DFT results

A Mn-for-Ga substitution paired with an As-for-N substitution in GaN (charge +2, spin 1, about C3v symmetry, nucleus: Ga with 4 N at 1.93 to 2.03 Å, 3.26 Å from the atom with the most spin, mean of 6 alike) was studied in DD-PBE0 on HSE06 geometries (remark: the isotropic part lacks core polarization), where its isotropic hf interaction constant a of ⁶⁹Ga equals 25.5 MHz and its axial hyperfine coupling constant b of ⁶⁹Ga (with A∥ = a + 2b) equals 1.04 MHz.
Within PBEsol on HSE06 geometries, a Ta-for-Ga substitution in β-Ga$_2$O$_3$ (charge +1, spin 1/2, on the Ga site with 6 O at a mean 2.00 Å, about Cs symmetry, nucleus: Ga with 4 O at 1.82 to 1.89 Å, 3.49 Å from the atom with the most spin, mean of 2 alike) (remark: sensitive to the k-mesh; rough, as it's sensitive to the k-mesh; the isotropic part lacks core polarization) is found to have an isotropic hf interaction constant a of ⁶⁹Ga of 6.63 MHz and an axial hyperfine coupling constant b of ⁶⁹Ga (with A∥ = a + 2b) of 0.25 MHz.